Q: What does B3LYP-D4/C-PCM with no outer waters give for [Bi(C2H6NO)(C2H8NO)(H2O)4]³⁺(aq) (distorted pentagonal bipyramidal, singlet, ligand bound by 1 alcohol O, 1 alcohol OH and 1 amine N, protonated at amine N and coordinated alcohol O; ligand, in any protonation state: ethanolamine)?
A: The bond length from Bi to the ligand's alcohol O is 2.174 Å, the d(Bi–N_amine) is 2.415 Å, the d(Bi–OH, ligand alcohol) is 2.624 Å, the r_min(Bi–O_water) is 2.496 Å and the maximum Bi–O(water) bond length is 2.718 Å.

Q: What does B3LYP-D4/C-PCM with no outer waters give for [Bi(C2H5O7P2)(H2O)4]⁰(aq) (roughly pentagonal bipyramidal, singlet, ligand bound by 1 alcohol O and 2 phosphoryl O, protonated at phosphoryl O ×2; ligand, in any protonation state: 1-hydroxyethane-1,1-diphosphonate)?
A: The bond length from Bi to the ligand's alcohol O is 2.193 Å, the Bi–O(phosphoryl) bond length is 2.347 Å, the r_min(Bi–O_water) is 2.566 Å and the maximum Bi–O(water) bond length is 2.741 Å.